| Formula | Symmetry | Functional | Shear modulus [GPa] | Young's modulus [GPa] |
|---|---|---|---|---|
| SrV₂O₆ | C2/m, no. 12 | r2SCAN+rVV10 | 48 | 122 |